Calculated properties

| Crystal | Symmetry | Functional | Remark | Energy of mixing from HfO2 and ZrO2 in the P21/c structure [meV/atom] |
|---|---|---|---|---|
| Hf3ZrO8 | P1 | DFT (LDA) | doubtful: it includes the strain energy of another functional's geometry | 0.636 |